{"formula": "HfTiNbN3", "sg": "Imm2, #44", "xc": "DFT-PBEsol", "formation energy [eV/atom]": -1.7}
{"formula": "Tl3ClBr2", "sg": "P-6m2, #187", "case": "(0001) in-plane biaxial strain of -1.2%", "xc": "rSCAN", "mean electron effective mass [m_e]": 0.29}